First-principles data

When the reaction Al-O + H2O → Al-OH + H-O of one molecule with one Al-O bond in non-crystalline HfAl₂O₅ (at a representative 1.77 Å Al–O bond, with the attacked Al coordinated by 4 O, and the leaving O by 2 Al and 1 Hf at 113° and 142° to that bond) is calculated with PBE0-D3(BJ) on r2SCAN+rVV10 geometries (remark: a learned potential made the glass; the attacked bond doesn't fully break; a higher saddle may lie on the way), the theoretical zone-centre energy gap of the cell at the reaction's saddle point is 6.60 eV.
We ran detailed balance with unit sticking on RPBE//rev-vdW-DF2 on CO_ads on molybdenum (111) (remark: the same calculation in rev-vdW-DF2 missed its lab check on binding energies) and found that its log10 of the desorption rate constant in s⁻¹ at 200 °C is 1.5, its log10 of the desorption rate constant in s⁻¹ at 300 °C is 4.0 and its log10 of the desorption rate constant in s⁻¹ at 400 °C is 5.8.
When the gas-phase reaction Ti(C5Me5)(OMe)3 + NH3 → Ti(C5Me5)(NH2)(OMe)2 + MeOH is calculated with PBE0-D3(BJ) (remark: not checked against measurements; the saddle lies below the separated products; the barrier from the reactants' complex may be much higher), the one-step enthalpic barrier at 298 K, measured from the isolated reactants is 53.7 kJ/mol and the ΔS^‡ of the elementary step at 298 K and 1 bar, vs. separated reactants is -180 J/(mol K).
We ran HSE06 + transition-state theory with a kT/h prefactor on an N vacancy near the interface of Si₃N₄ on polar Al₀.₂₅Ga₀.₇₅N surfaces (1.5 Å into the amorphous Si3N4 from interface 1, the metal face, (0001), of Al0.25Ga0.75N against Si3N4, total charge +2, reaction: H in the N vacancy → the vacancy + H on a nearby anion) (remark: one path at one site in one model; not checked against measurements) and found that its log₁₀ of the forward reaction rate (s⁻¹) including zero-point energy at 125 °C is -5.3, its log₁₀ of the forward reaction rate (s⁻¹) including zero-point energy at 400 °C is 2.4, its common logarithm of the zero-point-corrected back-reaction rate in s⁻¹ at 125 °C is -15.1 and its common logarithm of the zero-point-corrected back-reaction rate in s⁻¹ at 400 °C is -3.4.
When gaseous Ge(dmap)2 (dmap: 1-dimethylamino-2-propoxo) is calculated with ωB97M-V//PBE0-D3(BJ), the ground-state 2S+1 is 1.
We ran transition-state theory on rev-vdW-DF2//r2SCAN+rVV10 (no better than guessing on published processes) on the initial uptake of tricarbonyl(trimethylenemethane)ruthenium with no inhibitor on bare ruthenium (0001) substrate compared with AlN(0001) whose uppermost Al sites are 75% NH₂-capped and 25% NH₃-capped (partial pressure of the precursor: 10 Pa) (remark: this method missed its lab check on sticking probabilities; first steps on ideal surfaces, not a film's selectivity; this approach missed its lab check on selectivity; uptake on AlN may be too low; uptake on Ru(0001) may be too high) and found that its log10 of the ratio of the uptake rate on Ru(0001) to that on AlN at 150 °C is 20.4, its log10 of the ratio of the uptake rate on Ru(0001) to that on AlN at 250 °C is 17.3 and its log10 of the ratio of the uptake rate on Ru(0001) to that on AlN at 350 °C is 15.1.
We ran LAK on r2SCAN geometries on an O atom (bonded to 3 In and 1 Ga; to 2 In and 1 Ga without the defect; 3.59 Å from the defect) at interstitial H (charge +1; as a hydroxyl; nearest metals Ga at 2.3 Å, In at 2.6 Å, In at 2.8 Å, In at 3.0 Å and In at 3.0 Å) in indium gallium oxide (amorphous, 3 In per 1 Ga) (remark: such values missed their lab check; a learned potential made the glass; the sign means little, as η is near 1) and found that its nuclear quadrupole coupling constant C_Q of ¹⁷O is 2.52 MHz.
When the reaction SiMe3(NMe2) → C5H14NSi* + H* (by C-H scission; SiMe3(NMe2) = (dimethylamino)trimethylsilane) on pristine NiSi(010) in the Pnma setting, where b is the smallest lattice parameter (slab cell with a surface area of 1.13 nm²) is calculated with r2SCAN+rVV10 (remark: the slab has a lower form), the Bader net atomic charge of the reacting Ni at the saddle point is -0.24 e, the Bader net atomic charge of the reacting Si at the saddle point is 0.71 e, the Bader net atomic charge of the reacting C at the saddle point is -1.03 e and the Bader net atomic charge of the reacting H at the saddle point is -0.03 e.